Computed values

compound  system  theory  remark  result
methylated amorphous SiO2 with 2.8 Si-CH3/nm² and 1.4 OH/nm² (model of SiOCH)  reaction O-H* + CoCp(CO)2 → O-Co(CO)2* + CpH (CoCp(CO)2 = dicarbonyl(cyclopentadienyl)cobalt) at a full inhibitor layer of bis(dimethylamino)dimethylsilane (bound by SiMe2(NMe2)2 + H* → SiC4H12N* + C2H7N; 0.7 per nm²), 1.45 nm² periodic slab model  optB88-vdW//r2SCAN+rVV10  not checked against measurements; one patch of a glass that a learned potential made; the slab may have a lower form  transition-state energy relative to the separated reactants 1.15 eV; E_TS − E_IS, with the adsorbed state as initial state (IS) 1.89 eV; E_TS(inhibited) − E_TS(uninhibited), each at its best site 0.34 eV; reaction energy from the separated reactants to the adsorbed products 0.63 eV; reaction energy including product desorption, relative to the separated reactants 1.75 eV
amorphous Al2O3 with 7.2 OH/nm²  reaction [C2H3O2]* + Mo(MeCp)(CO)2(NO) → [C2H3O2]Mo(MeCp)(CO)(NO)* + CO (Mo(MeCp)(CO)2(NO) = dicarbonyl(methylcyclopentadienyl)(nitrosyl)molybdenum) at a full inhibitor layer of acetic acid (bound by AcOH + OH* → C2H3O2* + H2O; 5.4 per nm²), 1.11 nm² periodic slab model  rev-vdW-DF2//r2SCAN+rVV10  not checked against measurements; from a constrained structure, not a true saddle; one patch of a glass that a learned potential made; the reference layer relaxed to a lower form; the slab has a lower form  transition-state energy relative to the separated reactants 1.09 eV; E_TS − E_IS, with the adsorbed state as initial state (IS) 1.62 eV